Simulation summary

| Compound | Space group | Case | Method | Remark | Solute–vacancy binding energy (positive = attractive) [eV] |
|---|---|---|---|---|---|
| OsAl | #221 | vacancy-mediated migration of Sn, on Os's site, paired with a vacancy of Os | PBEsol on r2SCAN geometries | not checked against measurements | 0.24 |
| RuSi | #221 | vacancy-mediated migration of Rh, on Si's site, paired with a vacancy of Si | RPBE on r2SCAN geometries | not checked against measurements | 0.03 |
| ZrN | #225 | vacancy-mediated migration of Mg, on Zr's site, paired with a vacancy of Zr | r²SCAN | not checked against measurements | 0.05 |
| IrSi | #62 | vacancy-mediated migration of Re, on Ir's site, paired with a vacancy of Ir, axes b < a < c | optB86b-vdW on r2SCAN geometries | not checked against measurements | 0.09 |
| TiSi | #62 | vacancy-mediated migration of Sc, on Ti's site, paired with a vacancy of Ti, axes b < c < a | r²SCAN | not checked against measurements | 0.03 |
| Ti₂AlN | #194 | vacancy-mediated migration of Na, on Al's site, paired with a vacancy of Al | PBEsol on r2SCAN geometries | not checked against measurements | -0.03 |
| NbAl₃ | #139 | vacancy-mediated migration of Ca, on Al's site, paired with a vacancy of Al | PBEsol on r2SCAN geometries | not checked against measurements | 0.05 |
| RhAl | Pm-3m | Au migration by the vacancy mechanism, on Rh's site, paired with a vacancy of Rh | PBEsol on r2SCAN geometries | not checked against measurements | 0.38 |
| Pd2Si | P-62m | Os migration by the vacancy mechanism, on Pd's site, paired with a vacancy of Pd | RPBE on r2SCAN geometries | not checked against measurements | 0.14 |
| Mo₃Al | #223 | vacancy-mediated migration of Sn, on Mo's site, paired with a vacancy of Mo | r²SCAN | not checked against measurements | 1.62 |
| Ta2AlC | P63/mmc | Zn migration by the vacancy mechanism, on Al's site, paired with a vacancy of Al | PBEsol on r2SCAN geometries | not checked against measurements | -0.05 |
| Ta₂N | #162 | vacancy-mediated migration of Be, on Ta's site, paired with a vacancy of Ta | r²SCAN | not checked against measurements | 0.41 |